First-principles data

We ran Stillinger-Weber (force field) on Hg4Zn2Se3Te3 (Pm) (+3% biaxial strain in the (100) plane) and found that its ΔE vs. the undeformed cell is 11.95 meV atom⁻¹ and its average in-plane normal stress (+ tensile, − compressive) is 2.195 GPa.

We ran PET-OMAD-S (machine-learned potential) on Cd2SSe (P3m1) (-0.75% uniaxial strain along [0001]) and found that its ΔE vs. the undeformed cell is 0.310 meV atom⁻¹ and its uniaxial tensile stress (negative in compression) is -0.479 GPa.

We ran BLYP on MgCd2SeTe2 (P3m1) (-1.6% uniaxial strain along [1-100]) and found that its ΔE vs. the undeformed cell is 1.156 meV atom⁻¹ and its uniaxial tensile stress (negative in compression) is -0.630 GPa.

We ran GFN1-xTB (tight binding) on InGa2Al2P5 (Imm2) (-2.4% biaxial strain in the (010) plane) and found that its ΔE vs. the undeformed cell is 11.51 meV atom⁻¹ and its average in-plane normal stress (+ tensile, − compressive) is -3.453 GPa.

We ran SevenNet-0 (machine-learned potential) on A15 V3Pt (Pm-3n) (+1.5% biaxial strain in the (110) plane) and found that its ΔE vs. the undeformed cell is 0.128 meV atom⁻¹ and its average in-plane normal stress (+ tensile, − compressive) is 2.284 GPa.

We ran PBE on GeS (R3m) (+1.5% biaxial strain in the (0001) plane) and found that its ΔE vs. the undeformed cell is 2.939 meV atom⁻¹ and its average in-plane normal stress (+ tensile, − compressive) is 1.476 GPa.

When t-ZrO2 (+1.5% biaxial strain in the (110) plane, other dimensions held) is calculated with PBEsol, the ΔE vs. the undeformed cell is 6.351 meV atom⁻¹ and the average in-plane normal stress (+ tensile, − compressive) is 6.141 GPa.

We ran MACE-MPA-0 (machine-learned potential) on HfTiGe2 (Pmma) (+3.6% biaxial strain in the (001) plane) (remark: doubtful) and found that its ΔE vs. the undeformed cell is 30.49 meV atom⁻¹ and its average in-plane normal stress (+ tensile, − compressive) is 6.602 GPa.

When ScBi2GaO6 (R3) (-1% uniaxial strain along [0001]) is calculated with MACE-MPA-0 (machine-learned potential), the ΔE vs. the undeformed cell is 0.543 meV atom⁻¹ and the uniaxial tensile stress (negative in compression) is -1.266 GPa.

When CdZnS2 (Cm) (+1% uniaxial strain along [001], other dimensions held) is calculated with MACE-MPA-0 (machine-learned potential), the ΔE vs. the undeformed cell is 0.707 meV atom⁻¹ and the uniaxial tensile stress (negative in compression) is 0.980 GPa.

When wurtzite GaP (P63mc) (+0.75% biaxial strain in the (0001) plane) is calculated with PET-OMat-S (machine-learned potential), the ΔE vs. the undeformed cell is 1.375 meV atom⁻¹ and the average in-plane normal stress (+ tensile, − compressive) is 1.401 GPa.

We ran PET-OMat-S (machine-learned potential) on Cs2RbInF6 (Fm-3m) (-4.5% uniaxial strain along [111]) and found that its ΔE vs. the undeformed cell is 3.210 meV atom⁻¹ and its uniaxial tensile stress (negative in compression) is -1.093 GPa.

We ran SevenNet-l3i5 (machine-learned potential) on NiAs-type MoN (P63/mmc) (-1.6% biaxial strain in the (11-20) plane) and found that its ΔE vs. the undeformed cell is 9.471 meV atom⁻¹ and its average in-plane normal stress (+ tensile, − compressive) is -9.198 GPa.

We ran MACE-MPA-0+D3(BJ) (machine-learned potential) on Sr6PbSnO2 (P4/mmm) (-2% uniaxial strain along [100]) and found that its ΔE vs. the undeformed cell is 2.866 meV atom⁻¹ and its uniaxial tensile stress (negative in compression) is -1.752 GPa.

We ran SevenNet-l3i5+D3(BJ) (machine-learned potential) on HfSnS4 (P2/m) (-1.5% biaxial strain in the (100) plane) and found that its ΔE vs. the undeformed cell is 4.653 meV atom⁻¹ and its average in-plane normal stress (+ tensile, − compressive) is -2.312 GPa.

We ran PBE on HfZr2NbO8 (Pmm2) (+3.6% biaxial strain in the (001) plane, other dimensions held) and found that its ΔE vs. the undeformed cell is 47.60 meV atom⁻¹ and its average in-plane normal stress (+ tensile, − compressive) is 17.88 GPa.

We ran PBEsol on GaAlO3 (R3c) (+2.4% biaxial strain in the (0001) plane) and found that its ΔE vs. the undeformed cell is 15.73 meV atom⁻¹ and its average in-plane normal stress (+ tensile, − compressive) is 11.49 GPa.

We ran PET-OMAD-S (machine-learned potential) on wurtzite AlN (P63mc) (+0.8% uniaxial strain along [11-20]) and found that its ΔE vs. the undeformed cell is 0.653 meV atom⁻¹ and its uniaxial tensile stress (negative in compression) is 2.461 GPa.

We ran GFN1-xTB (tight binding) on wurtzite GaN (P63mc) (+1.5% biaxial strain in the (0001) plane) and found that its ΔE vs. the undeformed cell is 3.788 meV atom⁻¹ and its average in-plane normal stress (+ tensile, − compressive) is 3.046 GPa.

When rock-salt LaS (Fm-3m) (+2% biaxial strain in the (001) plane, other dimensions held) is calculated with PET-OMat-S (machine-learned potential), the ΔE vs. the undeformed cell is 12.50 meV atom⁻¹ and the average in-plane normal stress (+ tensile, − compressive) is 3.735 GPa.

We ran EAM (force field) on Co3Ni (P2/m) (+1% uniaxial strain along [001]) and found that its ΔE vs. the undeformed cell is 0.825 meV atom⁻¹ and its uniaxial tensile stress (negative in compression) is 2.259 GPa.

When TiW (Cmmm) (+0.8% biaxial strain in the (010) plane) is calculated with EAM (force field), the ΔE vs. the undeformed cell is 2.423 meV atom⁻¹ and the average in-plane normal stress (+ tensile, − compressive) is 2.855 GPa.

When NiAl5 (C2/m) (-4.5% uniaxial strain along [100], other dimensions held) is calculated with EAM (force field), the ΔE vs. the undeformed cell is 17.41 meV atom⁻¹ and the uniaxial tensile stress (negative in compression) is -8.878 GPa.

When CsCl-type SiRu (Pm-3m) (+0.8% biaxial strain in the (001) plane) is calculated with PBEsol, the ΔE vs. the undeformed cell is 2.864 meV atom⁻¹ and the average in-plane normal stress (+ tensile, − compressive) is 4.666 GPa.

When NiZnSb (F-43m) (+0.5% uniaxial strain along [111]) is calculated with PET-MAD-S 1.6 (machine-learned potential), the ΔE vs. the undeformed cell is 0.148 meV atom⁻¹ and the uniaxial tensile stress (negative in compression) is 0.625 GPa.

We ran LDA on cubic SrTiO3 (Pm-3m) (-4.5% uniaxial strain along [111]) and found that its ΔE vs. the undeformed cell is 23.48 meV atom⁻¹ and its uniaxial tensile stress (negative in compression) is -14.41 GPa.

When a sheet of MoTe2 (-1% biaxial strain in its plane) is calculated with LDA, the ΔE vs. the undeformed cell is 2.645 meV atom⁻¹ and the mean normal membrane stress (tension positive) is -1.216 N/m.

We ran PET-MAD-S 1.6 (machine-learned potential) on TaMo3As4 (P-6m2) (+2% uniaxial strain along [0001], other dimensions held) and found that its ΔE vs. the undeformed cell is 8.235 meV atom⁻¹ and its uniaxial tensile stress (negative in compression) is 7.971 GPa.

We ran LDA on Na2Si2O5 (P4/mmm) (+0.5% biaxial strain in the (100) plane) and found that its ΔE vs. the undeformed cell is -0.364 meV atom⁻¹ and its average in-plane normal stress (+ tensile, − compressive) is -1.538 GPa.

When a sheet of Si3C5 (+1.6% biaxial strain in its plane) is calculated with Tersoff (force field), the ΔE vs. the undeformed cell is 10.76 meV atom⁻¹ and the mean normal membrane stress (tension positive) is 5.218 N/m.

We ran revPBE on RbOH (Cmcm) (+1% biaxial strain in the (001) plane) (remark: doubtful: it relaxed to a cell whose proportions differ from the given one's by over 8%) and found that its ΔE vs. the undeformed cell is 0.368 meV atom⁻¹ and its average in-plane normal stress (+ tensile, − compressive) is 0.258 GPa.

When Hg2GeSe4 (I-4) (+0.5% biaxial strain in the (100) plane) is calculated with LDA, the ΔE vs. the undeformed cell is 0.179 meV atom⁻¹ and the average in-plane normal stress (+ tensile, − compressive) is 0.225 GPa.